Computed values

Q: What does r2SCAN on PBEsol geometries give for randomly placed Ge atoms on Rh sites in rhodium (Rh) [Fm-3m, no. 225] (5.8 per 100 lattice sites)?
A: The rough share of the projected density of states at the Fermi level (on Rh) is 100 % and the rough share of the projected density of states at the Fermi level (on Ge) is 0.0 %.

Q: What does transition-state theory on r2SCAN+rVV10 with PBEsol's prefactor give for an isolated Fe atom adsorbed at the B-type ledge of Pd(111) (triangular microfacet geometry) (remark: this method missed its lab check on barriers; the adatom is metastable, as it's lower once it enters or rearranges the surface; the slab's magnetism may be an artefact)?
A: The rate per path of hopping along the step's foot (25 °C) is 150000 s⁻¹, the rate per path of hopping along the step's foot (100 °C) is 4.1e+06 s⁻¹, the rate per path of hopping along the step's foot (250 °C) is 1.9e+08 s⁻¹ and the rate per path of hopping along the step's foot (400 °C) is 1.5e+09 s⁻¹.

Q: What does r2SCAN+rVV10 give for a 5-atom Mg cluster on bare MgO(100) (lowest heaped or upright form)?
A: The shortest Mg-Mg distance within the cluster is 2.90 Å, the shortest distance to a surface O atom is 2.07 Å, the net Hirshfeld spin moment on the cluster is 0.0 μB and the adhesion energy against the free cluster frozen in this shape (positive if bound) is 1.96 eV.

Q: What does r2SCAN+rVV10 give for a gallium-on-magnesium substitution in magnesium zinc selenide MgZnSe2 [P-4m2, no. 115] (an ordered alloy) (remark: this charge state isn't settled)?
A: The distance from the Ga atom to its nearest neighbour, Se (charge 0) is 2.60 Å and the displacement of the Ga atom from the lattice site (charge 0) is 0.01 Å.